DFT results

| compound | symmetry | theory | result |
|---|---|---|---|
| AgUS3 | Pnma | r2SCAN | largest atomic moment 1.25 μB; magnetisation 0.00 T; lead of parallel spins over the best other order -12 meV per magnetic atom |
| MgNi₂O₄ | Fd3̄m | r2SCAN | largest atomic moment 0.96 μB; magnetisation 0.34 T; size of the spin polarisation at Fermi level 100 % |